DFT results

gas-phase reaction TaF5(AsH3) → TaF5 + AsH3
functional: PBE0-D3(BJ)
interatomic distance from tantalum to the arsenic atom of the leaving ligand in the reactant: 2.898 Å
total WMBO to the leaving ligand: 0.36
relaxed force constant (1/compliance constant) of the scissile bond: 51 N/m
q_Bader(leaving ligand) in the reactant: 0.16 e
non-ZPE-corrected dissociation energy to fragments in their unrelaxed geometries: 82 kJ/mol